Calculated properties

When InTa₂S₆ (space group P-3m1, No. 164) is calculated with r2SCAN meta-GGA, the atomic volume is 22 Å³ per atom.
When BaTh2ZnP4 (space group Cmcm) is calculated with r²SCAN+rVV10, the atomic volume is 26 Å³ per atom.
When Y5ScZn4 (space group Pmmm) is calculated with r2SCAN meta-GGA, the atomic volume is 24 Å³ per atom.
We ran r2SCAN meta-GGA on FeCuZn₄ (space group Cmmm, No. 65) and found that its atomic volume is 13 Å³ per atom.
When PbInPuCl₆ (space group P-31c, No. 163) is calculated with r²SCAN+U, the atomic volume is 34 Å³ per atom.
We ran r2SCAN meta-GGA on Na₅Li₃Ti₂S₈ (space group C2/c, No. 15) and found that its atomic volume is 21 Å³ per atom.
When niobium dioxide fluoride (space group Imma, No. 74) is calculated with r2SCAN meta-GGA, the atomic volume is 15 Å³ per atom.
When Y2ScMg (space group Imm2) is calculated with r2SCAN meta-GGA, the atomic volume is 28 Å³ per atom.
We ran r2SCAN meta-GGA on La₃Ir₄Al₇ (space group C2/m, No. 12) and found that its atomic volume is 19 Å³ per atom.
We ran r2SCAN meta-GGA on yttrium diselenide (space group P2₁/c, No. 14) and found that its atomic volume is 23 Å³ per atom.
When Sc₅NpN₆ (space group C2/m, No. 12) is calculated with r2SCAN meta-GGA, the atomic volume is 12 Å³ per atom.
We ran r2SCAN meta-GGA on Y2ZrPd3Al3 (space group Amm2) and found that its atomic volume is 19 Å³ per atom.
We ran r²SCAN+rVV10 on Y₄RuTe₃ (space group Cmmm, No. 65) and found that its atomic volume is 28 Å³ per atom.
When LaYAuZn (space group P4mm, No. 99) is calculated with r2SCAN meta-GGA, the atomic volume is 25 Å³ per atom.
We ran r2SCAN meta-GGA on TiNiPd6 (space group P4/mmm) and found that its atomic volume is 14 Å³ per atom.
When YScRh₂ (space group P4/mmm, No. 123) is calculated with r2SCAN meta-GGA, the atomic volume is 18 Å³ per atom.
We ran r2SCAN meta-GGA on HfTiB₄ (space group P6/mmm, No. 191) and found that its atomic volume is 9 Å³ per atom.
When NaMg₂IO₆ (space group Pnnm, No. 58) is calculated with r2SCAN meta-GGA, the atomic volume is 11 Å³ per atom.
When LaIn₈ (space group I4/mmm, No. 139) is calculated with r2SCAN meta-GGA, the atomic volume is 27 Å³ per atom.
When KBa2NpS5 (space group Immm) is calculated with r²SCAN+rVV10, the atomic volume is 31 Å³ per atom.
When Na₃NdPm₂S₆ (space group C2/m, No. 12) is calculated with r2SCAN meta-GGA, the atomic volume is 24 Å³ per atom.
When PbCdI₄ (space group C2/m, No. 12) is calculated with r²SCAN+rVV10, the atomic volume is 39 Å³ per atom.
We ran r²SCAN+rVV10 on Ag₂AuIrCl₈ (space group P-1, No. 2) and found that its atomic volume is 23 Å³ per atom.
We ran r²SCAN+U on MgV4O8 (space group Pm) and found that its atomic volume is 11 Å³ per atom.